First-principles data

HfCoAs (space group F$\bar{4}$3m, #216) | r2SCAN + spin-orbit coupling | energy separation of the spin-split valence bands: 6 meV | spin-splitting coefficient α$_{VB}$: 0.11 eV Å | spin splitting Δ$_{CB}$: 0.00 meV